Calculated properties

When Se$_3$Te in P4/mmm, No. 123 (+1.6% uniaxial strain along [001]) is calculated with r²SCAN+D3(BJ), the calculated E$_{gap}$ is 0.00 eV.
When RbNbO3 in Amm2 (on the lattice of KNbO3) is calculated with HSE06@PBE, the calculated E$_{gap}$ is 3.78 eV.
We ran PW91 on a two-dimensional crystal of GaInS$_2$ (on the lattice of InGaSe2) and found that its calculated E$_{gap}$ is 1.24 eV.
We ran PBEsol on GeSiTi$_2$ in Pmma, No. 51 (+4.5% biaxial strain in the (100) plane) and found that its calculated E$_{gap}$ is 0.00 eV.
We ran r²SCAN on SrSc2PbO6 in P4/mmm and found that its calculated E$_{gap}$ is 0.00 eV.
When NbS$_3$SeW in P3m1, No. 156 (-2% uniaxial strain along [11-20]) is calculated with optB86b-vdW, the calculated E$_{gap}$ is 0.00 eV.
When LiNaNbS$_6$Sb in R3, No. 146 is calculated with HSE06@PBE, the calculated E$_{gap}$ is 1.38 eV.
When LaBiAl2O6 in I-42m (+3.6% biaxial strain in the (001) plane) is calculated with SCAN, the calculated E$_{gap}$ is 2.70 eV.
When orthorhombic SiS2 in Ibam is calculated with HSE06, the calculated E$_{gap}$ is 3.71 eV.
When NaLaTi$_2$O$_6$ (sodium lanthanum titanate) in Amm2, No. 38 (+2.4% biaxial strain in the (010) plane, other dimensions held) is calculated with PBEsol, the calculated E$_{gap}$ is 2.16 eV.
When B1 magnesium sulfide (+3% biaxial strain in the (001) plane) is calculated with PBE, the calculated E$_{gap}$ is 2.47 eV.
When Cu2O in R-3m is calculated with HSE06, the calculated E$_{gap}$ is 2.66 eV. In the lab, Cu2O (phase not stated) shows a band gap of 2.1 eV (direct, formed by oxidation in air at 1000-1030 C).
When Ba$_2$FeTaO$_6$ (barium iron tantalate) in P4/mmm, No. 123 (+3% biaxial strain in the (001) plane) is calculated with rSCAN (remark: not the ground state), the calculated E$_{gap}$ is 0.00 eV.
We ran PBE on half-Heusler BiCoZr and found that its calculated E$_{gap}$ is 1.00 eV.
When WMoTe4 in Pmma (+0.5% uniaxial strain along [001]) is calculated with PBE0@PBE, the calculated E$_{gap}$ is 1.81 eV.
We ran rev-vdW-DF2 on WHfS3Te in P3m1 and found that its calculated E$_{gap}$ is 0.00 eV.
We ran PW91 on tetragonal zirconia (at 7.5 GPa) and found that its calculated E$_{gap}$ is 3.95 eV. When ZrO2 (tetragonal, P42/nmc) at ambient pressure is measured, the band gap is 5.8 eV.
We ran HSE06 on Pb$_2$SeTe$_2$Zn in P3m1, No. 156 (at 3 GPa) and found that its calculated E$_{gap}$ is 0.00 eV.
When Mo$_2$Se$_8$TiW in Pmm2, No. 25 is calculated with rev-vdW-DF2, the calculated E$_{gap}$ is 0.00 eV.
When MoTe$_8$W$_3$ in P$\bar{6}$m2, No. 187 (+1.5% biaxial strain in the (0001) plane) is calculated with HSE06@PBE, the calculated E$_{gap}$ is 1.08 eV.
When a two-dimensional crystal of SeTeZr (on the lattice of TiSeTe) is calculated with LDA, the calculated E$_{gap}$ is 0.00 eV.
We ran PBEsol on GeO$_4$Sn in P2$_1$/c, No. 14 (-0.5% biaxial strain in the (001) plane) and found that its calculated E$_{gap}$ is 1.08 eV.
When Hf$_2$PbZr$_3$ in P$\bar{6}$m2, No. 187 is calculated with LDA, the calculated E$_{gap}$ is 0.00 eV.
When Cl$_6$CsRbZr in F$\bar{4}$3m, No. 216 (-1.6% uniaxial strain along [110]) is calculated with HSE06@PBE, the calculated E$_{gap}$ is 5.33 eV.